Calculated properties

| crystal | space group | case | observed | theory | remark | result |
|---|---|---|---|---|---|---|
| Y2InN3 | Immm | - | - | GGA-PBE | - | Debye temperature from elastic constants 509.7 K |
| W$_{2}$MoO$_{9}$ | Cmmm, No. 65 | +1% (010) biaxial strain | - | GGA-PBEsol | - | energy difference ΔE with respect to the unstrained lattice 4.253 meV atom⁻¹; avg. in-plane stress (+ = tension) 4.674 GPa |
| In$_{3}$GaP$_{4}$ | P$\bar{4}$3m, No. 215 | - | - | PBE+D3 | without LO-TO splitting | highest phonon wavenumber at q = 0 (without LO–TO splitting) 328 cm-1 |
| Cd | I4/mmm, No. 139 | - | - | rev-vdW-DF2 | - | density of states within about 0.2 eV of the Fermi energy 0.312 states/eV per atom; mean Fermi velocity ⟨v$_{F}$⟩ 14.04 10⁵ m/s |
| Li$_{4}$Br$_{3}$Cl | Pm$\bar{3}$m, No. 221 | [001]–[110] shear strain: +2.25% | - | GGA-PBEsol | - | CBM effective mass 0.37 m₀ |
| ZnHgI$_{4}$ | P$\bar{4}$m2, No. 115 | uniaxial strain ε = -2.4% along [100] | - | r2SCAN+rVV10 | - | atomic volume 37.5 Å3/atom |
| TaTiSe$_{4}$ | P$\bar{3}$m1, No. 164 | - | - | PBE+D3(BJ) | - | density of states within about 0.4 eV of the Fermi energy 0.563 states/eV per atom |
| WS$_{2}$ | - | ultrathin sheet, in-plane strain: +0.8%, biaxial | - | r²SCAN | - | conduction band minimum below the vacuum level 4.13 eV |
| Na$_{4}$MgTe$_{2}$Cl$_{2}$ | I4/mmm, No. 139 | uniaxial strain ε = -2.25% along [110] | - | GGA-PBE | doubtful | average high-frequency dielectric constant 4.585 |
| ScInAlN3 | I4mm | - | - | GGA-PBE | doubtful | CBM effective mass 0.33 m₀ |
| 2H-SiC | P63mc | +1% biaxial strain in the (0001) plane | unstrained SiC (3C, F-43m): smallest direct gap 6.0 eV (298 K) | GW (G0W0@LDA) | - | calculated minimum direct band gap 4.815 eV |
| LiBS2 | P3m1 | +2% uniaxial strain along [0001], other dimensions held | - | DFT-LDA | - | nearest-neighbor distance averaged over all atoms 1.953 angstrom; shortest B–neighbor distance in the first coordination shell 1.757 angstrom; longest B–neighbour distance in the first coordination sphere 1.757 angstrom |